Simulation summary

Formula & Space group & Theory & Remark & Formation energy [eV/atom] \\
\hline
BiSbSe3 & Immm & DFT (LDA) & doubtful: it includes the strain energy of another functional's geometry & -0.07 \\
TiTaNbC$_3$ & P3m1 & DFT-PBEsol & - & -0.77 \\